{"formula": "stack of amorphous SiO2 on monolayer MoS2", "case": "interface 1", "xc": "TASK", "remark": "one small model of the interface; the same calculation in HSE06 missed its lab check", "valence band offset (VBM of monolayer MoS2 less that of amorphous SiO2) [eV]": 2.31, "conduction band offset (CBM of amorphous SiO2 less that of monolayer MoS2) [eV]": 4.42}
{"formula": "single-layer SnSe2 stacked on polar single-layer Ga2Se3 with the α-In2Se3 structure", "case": "1×1 on 1×1 cells, the polar layer strained to fit, the polar layer's dipole away from SnSe2, which lies on its sixfold side", "xc": "r2SCAN+rVV10", "remark": "not checked against measurements", "valence band maximum of SnSe2 relative to that of the polar layer [eV]": 0.147, "energy of the highest SnSe2 valence state with respect to the vacuum underneath the polar layer [eV]": -5.081, "conduction band discontinuity, E_c(SnSe2) − E_c(polar layer) [eV]": -0.150, "conduction band edge E_c of SnSe2 with respect to the vacuum level beneath the polar layer [eV]": -3.968}
{"formula": "a stack of amorphous HfO2 on amorphous InGa3Zn2O8", "case": "interface 1", "xc": "HISS", "remark": "one small model of the interface; the same calculation in HSE06 missed its lab check", "valence band offset, VBM of amorphous InGa3Zn2O8 minus VBM of amorphous HfO2 [eV]": -0.59, "electron barrier height from the amorphous InGa3Zn2O8 CBM to the amorphous HfO2 CBM [eV]": 3.14}
{"formula": "ML PtSe2 atop polar ML CuInP2Se6", "case": "√3×√3 on 1×1 cells, rotated by 30°, the polar layer strained to fit, the polar layer's dipole towards PtSe2, which lies on its side with the Cu", "xc": "rev-vdW-DF2", "remark": "not checked against measurements", "valence band maximum of PtSe2 relative to that of the polar layer [eV]": 0.008, "energy of the highest PtSe2 valence state with respect to the vacuum underneath the polar layer [eV]": -5.874, "conduction band discontinuity, E_c(PtSe2) − E_c(polar layer) [eV]": 0.196, "conduction band edge E_c of PtSe2 with respect to the vacuum level beneath the polar layer [eV]": -4.624}
{"formula": "stack of monoclinic ZrO2(001) on amorphous SiO2", "case": "interface 1", "xc": "TASK", "remark": "one small model of the interface; the same calculation in HSE06 missed its lab check", "valence band offset (VBM of monoclinic ZrO2 less that of amorphous SiO2) [eV]": 0.45, "conduction band offset (CBM of amorphous SiO2 less that of monoclinic ZrO2) [eV]": 3.14}
{"formula": "ZrO2/SiO2 stack on a (001)-oriented silicon substrate, with SiO2 next to the silicon", "case": "interface 2, the first interface of SiO2 with ZrO2", "xc": "HISS", "remark": "one small model of the interface; the same calculation in HSE06 missed its lab check", "valence band offset, VBM of amorphous SiO2 minus VBM of amorphous ZrO2 [eV]": -0.46, "electron barrier height from the amorphous SiO2 CBM to the amorphous ZrO2 CBM [eV]": -2.22}
{"formula": "a stack of amorphous SiO2 on β-Ga2O3(010)", "case": "interface 1", "xc": "DFT-HSE06", "remark": "one small model of the interface; this method missed its lab check", "valence band offset (VBM of β-Ga2O3 less that of amorphous SiO2) [eV]": 0.54, "conduction band offset (CBM of amorphous SiO2 less that of β-Ga2O3) [eV]": 2.73}
{"formula": "stack of SiO2 on Si0.5Ge0.5(001) strained to Si", "case": "interface 1", "xc": "TASK", "remark": "one small model of the interface; the alloy is an ordered stand-in; the same calculation in HSE06 missed its lab check", "ΔE_v (Si0.5Ge0.5 VBM − a-SiO2 VBM) [eV]": 3.81, "conduction band edge offset between Si0.5Ge0.5 and amorphous SiO2 (positive when the Si0.5Ge0.5 edge is lower) [eV]": 3.97}